Computed values

formula & symmetry & case & theory & calculated min. direct gap [eV] & expt. \\
\hline
PbSe & Cmcm & sheet, 2 layers & HSE06@PBE & 1.572 & bulk PbSe (rocksalt, Fm-3m): smallest direct gap = 0.29 eV (300 K, direct) \\
SnSi2Ge3 & Imm2 & - & PBE & 0.584 & - \\